Formula, Space group, Case, Theory, Remark, "Vertical luminescence energy for conduction-band electron capture, initial defect charge 0 [eV]", "Vertical excitation energy from the defect level to the CBM, initial charge state -1 [eV]", Vertical emission energy for radiative hole capture at charge state -1 [eV], Franck-Condon photoionization energy for hole release from charge 0 [eV]
alpha-quartz SiO2, P3221, "interstitial Ag, net spin 1 μB at charge 0 and 0 μB at charge -1, in a metastable form at charge 0", DFT-HSE06, one charge is never the lowest (negative U); such energies were too low in their lab check, 2.73, 5.00, 2.82, 5.09